When a Pt$_{2}$Bi$_{5}$(100) slab (C2/c, monoclinic) is calculated with r2SCAN, the surface energy σ is 0.46 J m-2.

When the (001) surface of Ag2HgSnS4 (I-42m) is calculated with r2SCAN (remark: may be polar), the surface energy σ is 0.86 J m-2.